Simulation summary

Task: estimate the r2SCAN result for YAlSe<sub>3</sub> (Pm).
Answer: powder d 4.42 pm/V, largest d with pump and harmonic polarised alike 7.58 pm/V and Miller ratio 0.048 pm/V